Simulation summary

Compound, System, Method, Remark, ΔEB(Mg 2p3/2) relative to the substrate line [eV]
hydroxyl-terminated MgO(111) with 13.1 bridging OH groups per square nanometer, "surface Mg atom (bonded to 5 O; 1.1 Å below the adsorbate-free surface's top heavy atom; one of 2 alike) beside intact adsorbed SiCl4, 1.09 nm⁻² coverage", PBEsol ΔSCF on r²SCAN+rVV10 geometries, "its lab check passed, but had no case like this; a bond of the surface opens", 0.30